According to PBE+D3(BJ), orthorhombic WZrTe4 (Pmn2_1, no. 31) has an average DOS within approximately ±0.4 eV of the Fermi level of 0.512 states/eV per atom.